crystal & case & method & remark & mean Bader charge per cation in cation plane 1 [e] & mean Bader charge per cation in cation plane 2 [e] & mean Bader charge per cation in cation plane 3 [e] & mean Bader charge per cation in cation plane 4 [e] & mean Bader charge per cation in cation plane 5 [e] & mean Bader charge per cation in cation plane 6 [e] \\
\hline
short-circuited NiAl/PbZr₀.₅Ti₀.₅O₃/NiAl (001) heterostructure with Ni-terminated NiAl and with PbZr₀.₅Ti₀.₅O₃ in the tetragonal P4mm phase & 16 cation planes thick, ending in (Zr,Ti)O2 below and PbO above, ordered alloy, CsCl-type NiAl strained to fit the film, abrupt single-domain model, polarized away from the top interface, planes counted from the interface that the polarization points away from & r²SCAN+rVV10 & not checked against measurements & 1.32 & 2.46 & 1.41 & 2.47 & 1.41 & 2.47 \\
a shorted capacitor of wurtzite Zn0.67Mg0.33O (0001) between Al-ended RuAl(001) electrodes & 8 cation planes thick, ordered alloy with zigzag chains of the rarer cation, CsCl-type RuAl strained to fit the film, abrupt single-domain model, planes counted from the interface that the polarization points away from & r²SCAN+rVV10 & not checked against measurements; the electrode is strained by up to 5.9% & 1.29 & 1.40 & 1.40 & 1.40 & 1.40 & 1.40 \\
short-circuited W(110)/Hf₀.₅Zr₀.₅O₂(001)/W(110) capacitor with a polar Pca2_1 film & 8 cation planes thick, ordered alloy, bcc W strained to fit the film, abrupt single-domain model, polarization counted from cubic fluorite, with Mg in place of all the outermost cations and 1 O removed for each outermost cation at its top interface, polarized toward the top interface, planes counted from the interface that the polarization points away from & r²SCAN+rVV10 & not checked against measurements; the film became distorted at an interface & 2.46 & 2.67 & 2.67 & 2.67 & 2.67 & 2.67 \\
shorted capacitor with a tetragonal BaTiO₃ (001) ferroelectric layer (P4mm) on SrRuO₃(001) with SrO termination and under Ag(001) & N = 17 cation planes, TiO₂ termination, cubic-perovskite SrRuO₃ and fcc Ag strained into registry with the film, abrupt monodomain model, down-polarized, counting from the top interface & r²SCAN+rVV10 & not checked against measurements & 2.22 & 1.57 & 2.28 & 1.56 & 2.29 & 1.56 \\
short-circuited TiN(111)/Hf₀.₅Zr₀.₅O₂(001)/TiN(111) capacitor with a polar Pca2_1 film and Ti-terminated electrodes & 8 cation planes thick, ordered alloy, rock-salt TiN strained to fit the film, abrupt single-domain model, polarization counted from cubic fluorite, with Hf in place of all the outermost cations at its top interface, polarized toward the top interface, planes counted from the interface that the polarization points away from & r²SCAN+rVV10 & not checked against measurements & 2.21 & 2.67 & 2.67 & 2.67 & 2.67 & 2.67 \\